Simulation summary

- cubic Be3HgTe4 (P-43m, no. 215): PBEsol (remark: without LO-TO splitting) highest phonon wavenumber at q = 0 (without LO–TO splitting) 474 1/cm
- cubic ScPdSn (F-43m, no. 216): r²SCAN (remark: without LO-TO splitting) highest phonon wavenumber at q = 0 (without LO–TO splitting) 208 1/cm
- 1T-ZrTe2 (P-3m1), +4.5% uniaxial strain along [1-100]: HSE06+D3(BJ) (remark: without LO-TO splitting) highest phonon wavenumber at q = 0 (without LO–TO splitting) 233 1/cm
- cubic Sr3CaO4 (Pm-3m, no. 221): r²SCAN (remark: without LO-TO splitting) highest phonon wavenumber at q = 0 (without LO–TO splitting) 347 1/cm